r²SCAN gives Nb3Au2 in I4/mmm (-1% biaxial strain in the (001) plane) an electronic DOS in a window of about ±0.2 eV centered on the Fermi energy of 0.659 states/eV per atom, a ΔE vs. the undeformed cell of 3.377 meV per atom and a mean in-plane normal stress in the tension-positive convention of -2.880 GPa.
HSE06 gives BAl3N3Sb in P3m1 an electronic DOS in a window of about ±0.2 eV centered on the Fermi energy of 0.127 states/eV per atom.
PBEsol gives CsRbCd2Bi2 in P4mm an electronic DOS in a window of about ±0.2 eV centered on the Fermi energy of 0.125 states/eV per atom, an arithmetic mean of the Voigt and Reuss shear moduli of 9.42 GPa, an E_VRH of 24.11 GPa, a C11 of 39.50 GPa, a C12 of 10.53 GPa and a C13 of 11.32 GPa.
LDA predicts that titanium vanadium indium germanide (TiV₃In₂Ge₂) in P3m1 has an electronic DOS in a window of about ±0.2 eV centered on the Fermi energy of 0.821 states/eV per atom.
PBEsol predicts that Ti3Ru in Fm-3m (at 7.5 GPa) has an electronic DOS in a window of about ±0.2 eV centered on the Fermi energy of 1.672 states/eV per atom, an average v_F of 3.283 10⁵ m/s, a largest local spin magnetic moment μ_spin of 0.000 μ_B and a spin polarization near the Fermi level of -4.69 %.
PBEsol predicts that Mn₂SbN in P6̄m2 (remark: not the ground state) has an electronic DOS in a window of about ±0.2 eV centered on the Fermi energy of 0.874 states/eV per atom, an average v_F of 2.514 10⁵ m/s, a spin polarization near the Fermi level of -23.73 % and a largest local spin magnetic moment μ_spin of 1.724 μ_B.
HSE12s predicts that intermetallic WTi₂Al₃ in Amm2 has an electronic DOS in a window of about ±0.2 eV centered on the Fermi energy of 0.458 states/eV per atom.
WC predicts that FeCoNi2B4 in Pm has an electronic DOS in a window of about ±0.2 eV centered on the Fermi energy of 0.424 states/eV per atom.